RPBE ΔSCF on r2SCAN+rVV10 geometries predicts that a C atom (in C10H24N3W; bonded to 3 H and N; one of 2 alike) of reacted W(NtBu)2(NMe2)2 (split into C10H24N3W (on Ru) and C2H6N (on Ru)) on pristine Ru(0001) (coverage 0.63 × 10¹⁴ cm⁻²) (remark: not checked against measurements; other products may be lower) has a core-level C 1s binding-energy shift (relative to C bonded to 3 H and N in gaseous W(NtBu)2(NMe2)2, after adding the adsorbate-free surface's work function) of -0.43 eV.

HSE06 ΔSCF on r2SCAN+rVV10 geometries predicts that a C atom (in a molecule with no bond to the surface; bonded to 3 H and C) of intact adsorbed EtOH on OH-terminated α-cristobalite SiO₂(101) bearing 4.9 single Si–OH groups per square nanometer (coverage 0.61 × 10¹⁴ cm⁻²) (remark: not checked against measurements) has a core-level C 1s binding-energy shift (relative to C bonded to 3 H and C in gaseous EtOH) of 0.18 eV.